Computed values

At the DFT (PBEsol) level, monoclinic MgCd₂ZnS₄ (space group Pm) (biaxially strained by -1.2% in the (001) plane) shows a maximum first-shell bond length around cadmium of 2.507 Å and a relative change in the (001) interplanar spacing of 1.295 %.